Computed values

crystal; space group; case; method; result
FePt2Ni4(11-20); R-3m; t_film = 5.3 Å; EAM (force field); surface energy 2.4 J/m²
KSn2SiP3; Pmc21; -; DFT (PBE); "hole mass (harmonic mean over directions) 2.102 m_e; energy of mixing from KSn3P3 and KSi3P3 in the Pnma structure 37.50 meV/atom"
1T-SnSe2; P-3m1; ultrathin sheet, 5-layer; PBE+D3; ionization potential 5.9 eV
ordered Mg0.2Hg0.8S; I-4m2; -; HSE06 hybrid DFT; "calculated widest gap near the Fermi level 1.019 eV; calculated gap between filled and empty levels 1.019 eV"
alpha-GeSe; Pnma; sheet, 1 layer; rev-vdW-DF2; "mean distance to the nearest neighbour 2.542 Å; height between the outermost atoms 2.589 Å; lattice constant a 3.958 Å; lattice constant b 4.242 Å"
VAl; P4/mmm; -; DFT (PBEsol); calculated band gap 0.0 eV
MnPt2Ni9; P2/m; neutral Pt vacancy, 24-atom cell; DFT (PBEsol); "mean outward shift of the defect site's first shell of neighbours -0.057 Å; largest shift of a host atom 0.074 Å"
ordered Sc0.8In0.2N(100); C2/m; t_film = 13.8 Å; DFT (PBEsol); work function 3.5 eV
Sr3As4(010); Fdd2; t_film = 13.3 Å; rev-vdW-DF2; electron affinity 2.9 eV
In2GaAsSb2(010); Imm2; t_film = 6.6 Å; r2SCAN meta-GGA; ionization potential 4.8 eV
Pb6SnSe7; I4/mmm; neutral native Pb interstitial, 28 atoms/cell; DFT (PBE); largest shift of a host atom 0.540 Å
MgGeO2; Pm; -; DFT (PBEsol); "lattice constant a 5.324 Å; lattice constant b 3.153 Å; density 3.854 g/cm³; mean distance to the nearest neighbour 1.907 Å; β of the conventional cell 91.10 °; mean distance from Mg to its 3 nearest neighbours 1.934 Å"